First-principles data

a shorted capacitor of polar (Pca21) Hf0.5Zr0.5O2 (111) between Pt(111) electrodes (6 cation planes thick, ordered alloy, fcc Pt strained to fit the film, abrupt single-domain model, polarization counted from cubic fluorite, with 1/2 O removed and 1/2 N added for each outermost cation at its top interface, polarized away from the top interface) was studied in LDA on r²SCAN+rVV10 geometries (remark: not checked against measurements), where its through-thickness electric field in the film (positive along P, negative against it) equals 1.5 MV/cm.
Within LDA on r²SCAN+rVV10 geometries, a shorted FeCAP made of (111)-oriented Pca21 ZrO2 and Ru(0001) electrodes (6 cation planes thick, hcp Ru strained to fit the film, abrupt single-domain model, polarization counted from cubic fluorite, with 1/2 O removed for each outermost cation at its top interface, polarized away from the top interface) (remark: not checked against measurements) is found to have a through-thickness electric field in the film (positive along P, negative against it) of 2.5 MV/cm.
a shorted capacitor of polar (Pca21) Hf0.5Zr0.5O2 (001) between W(110) electrodes (8 cation planes thick, ordered alloy, bcc W strained to fit the film, single domain, polarization counted from cubic fluorite, with Si in place of all the outermost cations at its top interface, polarized away from the top interface) was studied in LDA on r²SCAN+rVV10 geometries (remark: not checked against measurements; an interface reacted), where its through-thickness electric field in the film (positive along P, negative against it) equals 0.7 MV/cm.